Calculated properties

HSE06 gives Cl substituting for S in BaCu3S3 (R-3) (1 in 12) a substitution energy of -1.52 eV. LDA predicts that a Pt substitutional on Ti (Pt_{Ti}) in rhombohedral barium titanium oxide (#160) (1 in 9) (remark: doubtful: it includes the strain energy of another functional's geometry) has a substitution energy of 8.05 eV. rev-vdW-DF2 predicts that a Sc substitutional on Zr (Sc_{Zr}) (site 1 of 3) in HfZr3S7Se (#156) (1 in 9) has a substitution energy of 0.48 eV. PBEsol gives Pb substituting for Ag (site 1 of 5) in Au3Ag12Cu (P4/mmm) (1 in 24) a substitution energy of 0.42 eV. PET-OMat-S (machine-learned potential) gives Be substituting for Mg in chalcopyrite MgSiP2 (I-42d) (1 in 10) a substitution energy of 0.77 eV. vdW-DF gives a Sr substitutional on Rb (Sr_{Rb}) in RbNa2Au3Bi2 (#166) (1 in 4) (remark: doubtful: it includes the strain energy of another functional's geometry) a substitution energy of -0.26 eV. PBEsol gives Cd substituting for Ta (3-fold site) in Ba5Ta4O15 (P-3m1) (1 in 4) a substitution energy of 11.78 eV. SOGGA gives an In substitutional on Si (In_{Si}) in SrPt3Si2 (#191) (1 in 12) (remark: doubtful: it includes the strain energy of another functional's geometry) a substitution energy of 0.76 eV. PBEsol predicts that an As substitutional on P (As_{P}) (6-fold site) in KZn4P3 (#166) (1 in 12) has a substitution energy of 0.12 eV. HSE06 gives a Zn substitutional on Pd (Zn_{Pd}) (5-fold site) in Ba2PtPd3Ga4 (#21) (1 in 9) a substitution energy of 1.24 eV. r²SCAN+rVV10 predicts that Ga substituting for Zn in MgZnSn (Cmc21) (1 in 8) (remark: doubtful: it includes the strain energy of another functional's geometry) has a substitution energy of 0.27 eV. HSE06 gives a vanadium substitutional on Mn in Y2ZnMnO6 (#12) (1 in 4) a substitution energy of -2.55 eV. r²SCAN+D3(BJ)+SOC predicts that an As substitutional on S (As_{S}) (site 7 of 10) in Ta3S5 (#1) (1 in 20) (remark: doubtful: it includes the strain energy of another functional's geometry) has a substitution energy of 2.31 eV. rVV10 gives a Cu substitutional on Ge (Cu_{Ge}) (site 2 of 2) in Ge2Sb4S3Te5 (#8) (1 in 6) a substitution energy of 0.83 eV. r²SCAN+D3(BJ) predicts that As substituting for S in Cu2ZnSiS2Te2 (C2) (1 in 8) (remark: doubtful) has a substitution energy of 1.42 eV. AM05 gives a Ge substitutional on Sb (Ge_{Sb}) in Al6PAs4Sb (#6) (1 in 4) (remark: doubtful: it includes the strain energy of another functional's geometry) a substitution energy of 0.71 eV.